Simulation summary

We ran DFT (PBEsol) on a sheet of CdZnF4 and found that its E_vac − E_CBM is 4.84 eV.
We ran optB88-vdW on a sheet of As2Sb2STe5 (remark: doubtful) and found that its E_vac − E_CBM is 5.18 eV.
When an isolated sheet of Pb2SSe is calculated with PBE0@PBE (remark: doubtful), the E_vac − E_CBM is 2.52 eV.
We ran DFT (PBE) on an isolated sheet of SeTeW (biaxial strain ε∥ = +2.4%) (remark: doubtful) and found that its E_vac − E_CBM is 4.26 eV.